First-principles data

compound	case	theory	remark	result
decomposition of surface-bound Al(N(CH3)2)I to adsorbed Al(N(CH3)2) and an adsorbed iodine atom on the aluminum-terminated (110) face of γ-TiAl	-	rev-vdW-DF2	this method missed its lab check; the saddle has no imaginary mode on a rigid slab; the top lies below the separated reactants or products	activation barrier relative to the adsorbed reactant 0.71 eV
HCO* dissociation into CO* + H* on ScSi(010) (Sc/Si termination, c < a < b setting)	-	rev-vdW-DF2	this method missed its lab check; the program warned about an electronic state	activation barrier relative to the adsorbed reactant 0.67 eV
dissociation of adsorbed N2 into 2 adsorbed N atoms on Ir(111) at a F precoverage of 13.6 nm⁻²	periodic surface cell of 1.03 square nanometres	optB88-vdW//rev-vdW-DF2	the same calculation in rev-vdW-DF2 missed its lab check on clean surfaces' barriers; the barrier may be too high, as the path starts above the reactants' lowest state	activation barrier relative to the adsorbed reactant 3.76 eV; transition-state energy relative to the separately adsorbed products 0.91 eV; transition-state energy referenced to the vapour-phase reactant 2.72 eV; coverage-induced shift of the transition-state energy from its clean-surface value, both relative to the gas phase 0.78 eV
the reaction MoH2Cp2* → MoH2(Cp)* + (Cp)* on Mo(110) precovered with 4.6 H per nm²	1.75 nm² cell	rev-vdW-DF2	this method missed its lab check on clean surfaces' barriers	activation barrier relative to the adsorbed reactant 0.26 eV; transition-state energy referenced to the vapour-phase reactant -4.23 eV